When an isolated Ge adatom on single-layer WS$_2$ is calculated with transition-state theory on r2SCAN+rVV10 (remark: this method missed its lab check on barriers), the per-path rate constant for hopping in the lowest-barrier direction at 25 °C is 46000 s⁻¹, the per-path rate constant for hopping in the lowest-barrier direction at 100 °C is 1.3e+06 s⁻¹, the per-path rate constant for hopping in the lowest-barrier direction at 250 °C is 6e+07 s⁻¹ and the per-path rate constant for hopping in the lowest-barrier direction at 400 °C is 5e+08 s⁻¹.

When the second transition state in the aqueous cleavage of the Si-O bond of Si(OH)2F-OSiH3 (a cluster model of SiO2) by F⁻ (1 further explicit water, etchant at 1 mol/L, associative path; at this point: Si-O breaks and H transfer) is calculated with ωB97M-V/SMD//B3LYP-D4, the WBI of the Si–O bond to the leaving group is 0.15, the IAO charge on the central Si atom is 2.01 e and the IAO charge on the leaving O is -1.08 e.

When one magnesium atom adsorbed on a 1T-phase HfS$_2$ monolayer is calculated with transition-state theory on PBEsol with r2SCAN+rVV10's prefactor (remark: the same calculation in r2SCAN+rVV10 missed its lab check on barriers), the per-path rate constant for hopping in the lowest-barrier direction at 25 °C is 5400 s⁻¹, the per-path rate constant for hopping in the lowest-barrier direction at 100 °C is 420000 s⁻¹, the per-path rate constant for hopping in the lowest-barrier direction at 250 °C is 6.1e+07 s⁻¹ and the per-path rate constant for hopping in the lowest-barrier direction at 400 °C is 9.7e+08 s⁻¹.

We ran hybrid DFT (HSE06) on a H–Si defect pair (H$_{i}$–Si$_{Al}$) in sapphire (Al$_2$O$_3$) (total magnetization (μB): 1 for q = +1, 0 for q = 0, metastable minimum for q = 0) (remark: one charge is never the lowest (negative U); such values missed their lab check) and found that its reorganisation energy λ for q = +1, starting at the q = 0 equilibrium geometry is 2.44 eV, its HR factor, q = +1, starting at the q = 0 geometry is 42, its effective phonon energy ħΩ in charge state +1, along the +1/0 configuration coordinate is 53 meV, its reorganisation energy λ for q = 0, starting at the q = +1 equilibrium geometry is 2.38 eV, its HR factor, q = 0, starting at the q = +1 geometry is 40 and its effective phonon energy ħΩ in charge state 0, along the +1/0 configuration coordinate is 54 meV.

When a vacancy–S defect pair (VN–SN) in wurtzite GaN (charge +1, spin 1/2, about C1 symmetry, nucleus: Ga with 4 N at 1.94 to 1.95 Å, 3.16 Å from the atom with the most spin) is calculated with DD-PBE0 on HSE06 geometries (remark: the isotropic part lacks core polarization), the Fermi contact term for ⁶⁹Ga is 55.2 MHz and the b(⁶⁹Ga) (axial hf term, A∥ = a + 2b) is 4.06 MHz.

When Tl-doped ZnO (P63mc, 2.78% of Zn sites substituted, 1.2×10²¹ cm⁻³) (ordered neutral dopants, r2SCAN lattice parameters of the pristine host, site symmetry 3m) is calculated with DFT (r2SCAN) (remark: not checked against measurements), the mean radius R$_1$ of the first coordination shell of Tl is 2.226 Å, the shortest Tl nearest-neighbor distance is 2.218 Å, the longest first-neighbour distance around the thallium atom is 2.252 Å, the off-site displacement of the thallium atom is 0.05 Å, the magnetic moment per dopant atom is 0.46 μB and the mean undoped-host bond length at the substitution site is 1.973 Å.

We ran PBEsol on HSE06 geometries on a Ta atom occupying a Si lattice site (TaSi) in zincblende GeSi (an ordered alloy, charge -1, spin 1, about Td symmetry, nucleus: Ta with 4 Ge at 2.52 Å, part of the defect and with the most spin) (remark: transition-metal guests' couplings missed their lab check; the orbital term is left out, and may be large; the isotropic part lacks core polarization) and found that its anisotropic hf constant b(¹⁸¹Ta) (defined by A∥ = a + 2b) is 0.00 MHz.

When interstitial H near the interface of amorphous La2O3 on amorphous SiO2 (3.1 Å into the amorphous La2O3 from interface 1, bonded to 1 La + 1 O at charge +1, bonded to 3 La at charge -1, Fermi level at the VBM of amorphous La2O3, against H2 molecules) is calculated with HISS (remark: one site in one model; the H stays a proton, with its electrons on the stack's own atoms; not checked against measurements), the formation energy of the defect with charge q = 0 is 0.98 eV.

We ran r2SCAN+rVV10 on a single Sb atom adsorbed on Rh(111) (remark: not checked against measurements; the slab's magnetism may be an artefact) and found that its ΔE$_{ads}$ from the free atom (negative = exothermic) is -4.771 eV.

When an In atom (neighbours O at 2.10, 2.11, 2.13, 2.21 and 2.29 Å; nearest metal Zn at 3.19 Å; 4.59 Å from the defect) at an O vacancy holding one H (charge 0; as H on metal; the missing O was bonded to 1 Ga and 3 Zn; nearest metals Zn at 1.5 Å, Zn at 1.9 Å, Zn at 2.3 Å, Ga at 2.5 Å and In at 3.6 Å) in amorphous In-Ga-Zn oxide (In:Ga:Zn = 1:3:6) is calculated with LAK on r2SCAN geometries (remark: a learned potential made the glass; it may ionize in a larger cell; this form is never the stable one in HSE06), the site-projected s spin magnetisation (PAW sphere) is 0.006 electrons, the on-site p spin magnetisation within the PAW radius is 0.004 electrons and the d component of the site-projected spin magnetisation (PAW sphere) is 0.001 electrons.

We ran rev-vdW-DF2 on the reaction Hf(N(CH3)2)Cp(NH)* → HfCp(NH)* + N(CH3)2* on Hf/N-terminated HfN(100) (remark: this method puts whole depositions too far uphill) and found that its energy change of the surface reaction, each species adsorbed on its own is 0.79 eV.

When an As vacancy near the Al$_2$O$_3$/cation-terminated In$_{0.5}$Ga$_{0.5}$As(001) interface (interface 1 (Al$_2$O$_3$ on the upper cation-terminated (001) face of In$_{0.5}$Ga$_{0.5}$As), 7.9 Å into In$_{0.5}$Ga$_{0.5}$As, bonded to 2 Ga + 2 In) is calculated with DFT (r2SCAN) (remark: one site in one model; one charge is only metastable; the same calculation in HSE06 missed its lab check), the Fermi level position above the In$_{0.5}$Ga$_{0.5}$As VBM where the stable charge state changes between +1 and 0 is 0.49 eV.

When the reaction of H$_2$O$_2$ with Ti(OH)$_2$F–OTi(OH)$_3$ (model compound for TiO$_2$) in water that cleaves the Ti–O linkage but not the reagent's O–O bond (with 3 extra explicit water molecules and 1 M etchant, route where the new group first attaches to the metal) is calculated with r2SCAN-D4/SMD//B3LYP-D4 (remark: this method missed its lab check; includes the metal's uptake of water; the metal may hold too few waters; forms with a further bridge, which can be much lower, were left out), the ΔG$_{RC}$ relative to isolated reactants (T = 25 °C) is -19.7 kJ mol⁻¹, the Gibbs free energy of the first transition state (Ti-O bond formation and H transfer) relative to the separated reactants at 25 °C is -13.2 kJ mol⁻¹, the Gibbs free energy of the first intermediate (bond intact, new non-water ligand on the metal) relative to the separated reactants at 25 °C is -47.6 kJ mol⁻¹, the Gibbs free energy of the second transition state (H transfer) relative to the separated reactants at 25 °C is -50.8 kJ mol⁻¹, the Gibbs free energy change at 25 °C from the separated reactants to the second intermediate, with the bond intact and a new non-water ligand on the metal center is -69.8 kJ mol⁻¹ and the Gibbs energy ΔG of transition state 3 (hydrogen transfer step) with respect to infinitely separated reactants at 25 °C is -31.8 kJ mol⁻¹.

We ran DFT (r2SCAN) on non-polar orthorhombic (Pbcn) HfO2 with C on 1.56% of the anion sites and compensating vacancies on 1.56% of the O sites (stress-free, Hf32CO62 cell) (remark: not checked against measurements) and found that its theoretical band gap (counting any defect levels) is 2.26 eV.

We ran hybrid DFT (HSE06) on Ge on Zr's site next to Ta on Zr's site in monoclinic ZrO2 (space group P21/c) (in its lowest form at each charge) (remark: not checked against measurements) and found that its charge-state +1 relaxation volume, Fermi level pinned to the valence band edge is -7.8 Å³, its relaxation volume of the defect with charge +1, electron chemical potential at the CBM is -8.4 Å³, its gradient of formation energy against tensile biaxial strain, (001) plane, charge +1, p-type limit (E$_F$ at VBM) is 307 meV/% and its formation energy change per unit tensile strain under [100] uniaxial stress, q = +1, E$_F$ at the valence band maximum is 98 meV/%.

We ran LAK on r2SCAN geometries on a Zn atom (bonded to 4 O at 1.99 to 2.06 Å) in amorphous 1:1:4 indium-gallium-zinc oxide (quenched structure 6, no defects) (remark: such values missed their lab check; a learned potential made the glass) and found that its zinc-67 quadrupolar coupling C_Q is -15.2 MHz.

When atomic C on the Sc-terminated ScSi(010) surface (axes c < a < b, 1.7 C atoms/nm², most stable site) is calculated with r2SCAN+rVV10 on rescaled rev-vdW-DF2 geometries (remark: the same calculation in rev-vdW-DF2 missed its lab check on pure metals), the E$_{ads}$ = E(slab + C) − E(slab) − [E(CH$_4$, gas) − 2 E(H$_2$, gas)] is 2.67 eV.

When La on Si's site with added H near the interface of nitrided SiO2 on the polar faces of 4H-SiC (2.9 Å from interface 1 into the 4H-SiC, Si-face (0001) 4H-SiC in contact with nitrided SiO$_2$) is calculated with TASK (remark: one site in one model; shallow levels aren't counted), the q(E$_F$ = E$_{VBM}$), 4H-SiC is 1 e and the defect charge state with the Fermi level at the conduction band edge of 4H-SiC is -1 e.

When a Hf–Hf defect pair (HfAl–HfAl) in wurtzite AlN (charge -2, atom: N with 2 Al at 1.76 to 1.83 Å and 2 Hf at 2.10 Å, 2.1 Å from the defect) is calculated with PBEsol ΔSCF on r2SCAN geometries (remark: such values missed their lab check; less sure, as charge may have moved towards the hole), the N 1s BE shift vs. pristine crystal is -2.17 eV.

We ran ωB97M-V/C-PCM//B3LYP-D4 on the attack of water that breaks the Si–Si bond of the SiGe cluster model Si(OH)$_3$-Si(SiH$_3$)$_2$GeH$_3$ in the aqueous phase (neat H₂O, 3 added explicit H₂O, associative route other than the lowest-lying one located) (remark: this method missed its lab check) and found that its effective activation Gibbs energy at 25 °C (maximum rise above the lowest preceding minimum, reactants included) is 84.2 kJ mol⁻¹.

When an O atom (bonded to 4 In; 2.60 Å from the defect) at an O vacancy with one H 3.8 Å away (charge -1; as H on metal; the missing O was bonded to 3 In; the metals nearest to the vacant site are In at 1.8 Å, In at 1.9 Å, In at 2.2 Å, In at 3.5 Å and In at 3.5 Å) in amorphous-phase In$_2$O$_3$ is calculated with DFT (r2SCAN) (remark: such values missed their lab check; a learned potential made the glass; it may ionize in a larger cell; metals trap two of the electrons, and in HSE06 such forms are almost never as stable as charge +1), the nuclear quadrupole coupling constant C_Q of ¹⁷O is -3.51 MHz and the quadrupolar asymmetry parameter η$_Q$ is 0.34.

We ran RPBE on Ru solute at the CSL-matched Ir(111)‖Ti(0001) interface (solute coverage 1 atom per 1.02 nm², 16:13 coincidence cell, 13.9° rotation, Ti strained 2.7% and 2.7%) (remark: the same calculation in r2SCAN missed its lab check; an idealized interface, with no sites tried inside the Ti; the interface's composition is only metastable; a lower structure may exist; the conductor would break within itself first) and found that its effect of solute on work of separation, per solute atom, Rice-Wang (positive = cohesion-enhancing, negative = embrittling), Ir-side fracture surface carrying the solute is -0.12 eV.

We ran LAK on r2SCAN geometries on a Zn atom (neighbours O at 1.90, 1.98 and 2.01 Å; nearest metal Zn at 2.72 Å; 1.9 Å from the defect) with the most spin in its sphere at an O vacancy with one H 4.0 Å away (charge 0; as H on metal; the missing O was bonded to 4 Zn; the metals nearest to the vacant site are Zn at 1.7 Å, Zn at 1.9 Å, Zn at 2.0 Å, In at 2.5 Å and Zn at 3.2 Å) in amorphous 5:1:6 indium-gallium-zinc oxide (remark: a learned potential made the glass; it may ionize in a larger cell; this form is never the stable one in HSE06) and found that its site-projected s spin magnetisation (PAW sphere) is 0.059 electrons, its on-site p spin magnetisation within the PAW radius is 0.057 electrons and its d component of the site-projected spin magnetisation (PAW sphere) is -0.001 electrons.

We ran rev-vdW-DF2 on the band of the symmetric W-F stretch of F bonded to W (one mode per cell) at the reacting site after the step WF6 → WF5* + F* on Ru(0001)-(2×2)-O (hcp hollow, 1/4 ML) (simulation cell of 1.0 nm²) (remark: such values missed their lab check in r2SCAN+rVV10; the product may have lower forms) and found that its ν̃_harm is 702 cm-1.